Dion–Jacobson layered perovskite Nb3Sr2CsO10 by DFT (r2SCAN) => nearest-neighbour bond length d(Nb–O) 1.76 Å, nearest-neighbour bond length d(Sr–O) 2.62 Å, nearest-neighbour bond length d(Cs–O) 3.21 Å